Simulation summary

When the reaction Si2H6(g) → Si2H5* + H* (dissociative adsorption) at the two atoms of one dimer (bare Si and bare Si) on clean Si(001)-2x1 with its in-plane lattice constant changed by +1.5% (lateral cell area of 2.44 nm²) is calculated with transition-state theory on RPBE//r2SCAN+rVV10 (remark: r2SCAN+rVV10 missed its lab check on barriers), the base-10 logarithm of the per-site rate (s⁻¹, per free site) of barrier crossing from the gas at 1 Torr and 400 °C is -1.3, the base-10 logarithm of the per-site rate (s⁻¹, per free site) of barrier crossing from the gas at 1 Torr and 600 °C is -0.7, the base-10 logarithm of the per-site rate (s⁻¹, per free site) of barrier crossing from the gas at 1 Torr and 800 °C is -0.3 and the base-10 logarithm of the per-site rate (s⁻¹, per free site) of barrier crossing from the gas at 1 Torr and 1000 °C is 0.0.

We ran DD-PBE0 on HSE06 geometries on B at the Hf position (B(Hf)) in monoclinic HfO2 (P2_1/c, monoclinic) (charge +1, spin 1, about C1 symmetry, nucleus: O with 3 Hf at 2.11 to 2.24 Å and 1 O at 2.19 Å, 3.84 Å from the atom with the most spin) (remark: a lower, rearranged state exists) and found that its ¹⁷O isotropic hyperfine coupling constant is -17.7 MHz, its electron–nuclear dipolar coupling constant T for ¹⁷O (A∥ = A_iso + 2T) is -51.4 MHz, its ¹⁷O nuclear quadrupole coupling e²Qq/h is -10.6 MHz and its Voronoi atomic spin population ρ is 0.653 electrons.

We ran HSE06 on r2SCAN geometries on an O atom (bonded to 2 Ga and 1 Zn at 1.86 to 1.92 Å) in amorphous gallium-zinc oxide (1:1 Ga:Zn) (pristine, quenched model 2) (remark: such values missed their lab check; a learned potential made the glass) and found that its C_Q(¹⁷O) is 5.38 MHz.

We ran transition-state theory on HSE06-D3(BJ)//r2SCAN+rVV10 with a ωB97M-V cluster correction on the etch step (*Ge)2(*SiH)GeH + NF2(g) → (*Ge)2(*SiH)Ge• + NHF2(g) (NF2• taking H) on Si0.5Ge0.5(100)-(2×1), with one H on each dimer atom (1.22 nm² cell) (remark: r2SCAN+rVV10 missed its lab check on barriers; one random arrangement of the alloy; semilocal DFT tends to lower or remove radicals' barriers) and found that its log10 reaction rate (s⁻¹ per free site, from gas, 1 Torr, 25 °C) is -4.7, its log10 reaction rate (s⁻¹ per free site, from gas, 1 Torr, 250 °C) is -1.6, its log10 reaction rate (s⁻¹ per free site, from gas, 1 Torr, 600 °C) is 0.3 and its log10 of the rate constant in s⁻¹ for reaction from the adsorbed state at 25 °C is 4.1.

We ran r2SCAN-D4//PBE0-D3(BJ) on the gas-phase reaction Ti(NEtMe)(OMe)3 → Ti(OMe)3 + NEtMe (remark: not checked against measurements) and found that its bond-breaking enthalpy at 298 K is 292.5 kJ/mol.

When a germanium dangling bond back-bonded to three germanium atoms near the interface of Al2O3 with Ge(001) (0.7 Å into the Ge from interface 1, the upper (001) face of Ge against Al2O3, total charge 0, reaction: among the atoms of Ge• + HF, a step that breaks Ge-Ge and O-H and forms Ge-H and Ge-O) is calculated with HISS (remark: one path at one site in one model; a more direct path may be much lower; not checked against measurements), the energy barrier from the initial state to the transition state is 1.91 eV and the E_a,rev is 0.08 eV.

When randomly placed H atoms on N sites in ZrN (Fm-3m) (5.8 per 100 lattice sites, or 12% of the N sites, atoms at rest, averaged over directions) is calculated with r2SCAN + Kubo-Greenwood on PBEsol geometries (remark: not checked against measurements), the ρ_res is 66.3 μΩ·cm and the concentration-normalised residual resistivity of the defects is 11 μΩ cm per % of sites.

We ran transition-state theory on r2SCAN+rVV10 on the reaction O-H* + Hf(OtBu)4 → O-Hf(OtBu)3* + tBuOH (Hf(OtBu)4 = tetrakis(tert-butoxo)hafnium) on amorphous WO3 with 4.1 OH per nm² (a model of tungsten's native oxide) (1.46 nm² cell, gas at 10 Pa) (remark: this method missed its lab check on sticking probabilities; an upper limit; no saddle was found; one patch of a glass that a learned potential made) and found that its base-10 logarithm of the reactive sticking coefficient, 250 °C is 0.0.

We ran PBEsol on r2SCAN geometries on Cl on O's site (1.8 Å into the amorphous Al2O3 from the electrode's outer plane; nearest its centre are Cl at 0.0 Å, W at 2.4 Å and W at 2.4 Å) in a stack of W(110)/a-Al2O3/W(110) stack with 6.2 extra O atoms per nm² (remark: atoms' shifts narrowly missed their lab check; one small model of the interface; the stack has a lower, rebuilt form; includes a wider rearrangement of the stack; atoms move off their sites) and found that its initial-state W 4f core-electron binding energy shift (ΔCEBE) induced by the defect on one atom lying 2.4 Å from its centre, the lower in value of 2 classes at that radius is -0.10 eV, its defect-induced initial-state W 4f binding-energy shift for one atom 2.4 Å from the defect center (higher-valued of 2 site types at that distance) is 0.35 eV, its defect-induced initial-state Al 2p core-level shift for one atom 2.5 Å from the defect center is 0.23 eV, its defect-induced initial-state O 1s core-level shift for one atom 2.6 Å from the defect center is 0.46 eV, its defect-induced initial-state O 1s core-level shift for one atom 2.7 Å from the defect center is -0.18 eV and its defect-induced initial-state Al 2p core-level shift for one atom 2.9 Å from the defect center is -0.18 eV.

We ran optB88-vdW//r2SCAN+rVV10 on the reaction O-H* + HfCl4 → O-HfCl3* + HCl at a full inhibitor layer of (3-aminopropyl)triethoxysilane (bound by APTES + H* → SiC7H18NO2* + C2H6O; 1.4 per nm²) on amorphous SiO2 surface with an OH density of 4.1 nm⁻² (slab cell with a surface area of 1.45 nm²) (remark: not checked against measurements; from a constrained structure, not a true saddle; one patch of a glass that a learned potential made; the products lie above the transition state; the slab has a lower form) and found that its TS energy relative to separated reactants is -0.75 eV and its change in transition-state energy due to the inhibitor (inhibited − uninhibited, most favorable site on each) is -0.06 eV.

When an O atom (bonded to 2 In and 1 Ga; 3.59 Å from the defect) at interstitial H (charge -1; as H on metal; nearest metals In at 1.9 Å, In at 1.9 Å, Ga at 2.5 Å, Ga at 2.6 Å and In at 3.2 Å) in amorphous In-Ga oxide (In:Ga = 2:1) is calculated with r2SCAN meta-GGA (remark: not checked against measurements; a learned potential made the glass; usually not the lowest form at this charge; includes a lasting rearrangement of the glass; without the cell's charged background, about 0.2 eV higher per unit of positive charge; with the core hole its sign may differ), the initial-state oxygen 1s core-electron binding energy minus its mean value in the film without defects is -0.22 eV and the initial-state O 1s core-level binding energy shift relative to the same atom in the defect-free structure is -0.12 eV.

When an O atom (bonded to 1 Ga and 2 Zn; 3.97 Å from the defect) at an O vacancy (charge 0; the missing O was bonded to 1 In, 1 Ga and 2 Zn; nearest metals Zn at 1.8 Å, Ga at 1.9 Å, In at 2.0 Å, Zn at 2.5 Å and Zn at 3.7 Å) in a-InGaZnO4 (cooling rate 270 K/ps) is calculated with r2SCAN meta-GGA (remark: not checked against measurements; a learned potential made the glass; with the core hole its sign may differ), the initial-state oxygen 1s core-electron binding energy minus its mean value in the film without defects is -0.12 eV and the initial-state O 1s core-level binding energy shift relative to the same atom in the defect-free structure is -0.05 eV.